compound	symmetry	case	method	remark	substitution energy [eV]
InB₄P₅	Imm2, #44	Cd incorporated on the In sublattice, 1/5 substitution	DFT-PBEsol	doubtful: it relaxed to a cell whose proportions differ from the given one's by over 8%	-0.64
TiTa₅Al₂C₄	P3̄m1, #164	Sc incorporated on the Ta sublattice (site 2 of 3), 1/20 substitution	MACE-MPA-0 (machine-learned potential)	-	-0.12
ScGa₂AlN₄	Cmmm, #65	Ge incorporated on the Ga sublattice, 1/8 substitution	DFT-HSE06	doubtful: it includes the strain energy of another functional's geometry	1.86
Pd2In3	P-3m1	Ni substituting for In (6-fold site), 1 in 18	DFT-PBEsol	doubtful	1.59
Pt₃Ag	P6̄m2, #187	Cu incorporated on the Ag sublattice, 1/9 substitution	DFT-PBEsol	-	-0.11
InAlAs₂	Amm2, #38	Pb incorporated on the In sublattice (8-fold site), 1/12 substitution	DFT-HSE06	-	0.11
Pb2Sn8Se5Te5	P1	As substituting for Te (site 2 of 5), 1 in 10	MACE-MPA-0 (machine-learned potential)	-	0.63
Ra₂ScPtO₆	Fm3̄m, #225	N incorporated on the O sublattice, 1/24 substitution	DFT-PBEsol	-	3.95
hafnon (HfSiO₄)	-	Cu incorporated on the Hf sublattice, 1/8 substitution	DFT-PBEsol	-	13.36
TiCoNi₂Al₄	P4/mmm, #123	Mg incorporated on the Ti sublattice, 1/4 substitution	MS0	doubtful: it includes the strain energy of another functional's geometry	1.14
orthorhombic YAlO₃	-	Sn incorporated on the Y sublattice, 1/8 substitution	SevenNet-0 (machine-learned potential)	-	6.33
BaCuSi₂P₃	P2₁/m, #11	Na incorporated on the Ba sublattice, 1/6 substitution	DFT-HSE06	doubtful: it includes the strain energy of another functional's geometry	2.97
L10 NiPt	P4/mmm, #123	Ge incorporated on the Pt sublattice, 1/16 substitution	DFT-PBEsol	-	-0.75
Li3N	P6/mmm	S substituting for N, 1 in 8	WC	doubtful: it includes the strain energy of another functional's geometry	-1.31
PtTiNb₂S₈	P3m1, #156	Zr incorporated on the Nb sublattice (site 2 of 2), 1/8 substitution	HSE06+D3(BJ)	-	-1.62
Zr₈Al₄CN₃	P3̄m1, #164	F incorporated on the N sublattice (site 2 of 2), 1/9 substitution	DFT-r2SCAN	-	1.00
MnPt₂Ag	P2/m, #10	Au incorporated on the Pt sublattice, 1/16 substitution	r²SCAN+rVV10	doubtful: it includes the strain energy of another functional's geometry	0.26
La₆In₂NO	Fm3̄m, #225	Ge incorporated on the In sublattice, 1/8 substitution	DFT-r2SCAN	doubtful	-0.04
Ag3Cu2Al2	R3m	Ni substituting for Cu (next to 6 Ag and 6 Cu), 1 in 8	DFT-PBEsol	-	0.33
purple plague (AuAl₂)	-	Pt incorporated on the Al sublattice, 1/16 substitution	MS-B86bl	-	0.76
In5Ga2As2Sb5	Cm	Ge substituting for In (site 3 of 5), 1 in 15	MACE-MPA-0 (machine-learned potential)	-	0.67
La3Pt8Ni	R-3m	Y substituting for La (20-fold site), 1 in 12	PET-OMAD-S (machine-learned potential)	-	0.13
rock-salt GaTe	Fm3̄m, #225	Ge incorporated on the Ga sublattice, 1/27 substitution	vdW-DF3-opt2	-	0.34
V₅W₂Cr	I4/mmm, #139	Cu incorporated on the Cr sublattice, 1/4 substitution	DFT-r2SCAN	-	0.28
TiNb₂Si₂	P4/mbm, #127	In incorporated on the Si sublattice, 1/12 substitution	rev-vdW-DF2	doubtful: it includes the strain energy of another functional's geometry	2.68
V₃Mo₅	P4/mmm, #123	W incorporated on the vanadium sublattice (site 1 of 2), 1/12 substitution	DFT-HSE06	-	0.25
ZrMo₂VS₈	Pmm2, #25	Cl incorporated on the S sublattice (next to 2 Mo and 1 V), 1/16 substitution	rVV10	-	-0.44
Bi2Si3O9	P63/m	Lu substituting for Bi, 1 in 4	DFT-r2SCAN	-	-5.72
V₂Si₂O₇	C2/m, #12	Ga incorporated on the Si sublattice, 1/6 substitution	GAM	doubtful: it includes the strain energy of another functional's geometry	2.92
Y2V2O7	Fd-3m	Ge substituting for V, 1 in 8	DFT-r2SCAN	-	2.18
ZrNi2Si2	I4/mmm	Ru substituting for Si, 1 in 10	OFR2	doubtful: it includes the strain energy of another functional's geometry	2.61
Sr₈RhAu₂	C2/m, #12	Cu incorporated on the Au sublattice, 1/6 substitution	DFT-r2SCAN	-	1.90